DFT results

Within PBEsol, monoclinic Na4Sb3Br3 (Cm) is found to have a density of 3.471 g/cm³, a mean distance to the nearest neighbour of 2.810 Å, a lattice constant a of 6.977 Å, a lattice constant b of 7.430 Å, a lattice constant c of 13.15 Å and a β of the conventional cell of 101.9 °. Within LDA, rhombohedral Zn5S3SeTe (R3m) ((0001)-plane biaxial strain: -1.2%) is found to have an energy relative to the unstrained cell of 2.849 meV/atom and a mean in-plane stress, positive in tension of -1.839 GPa.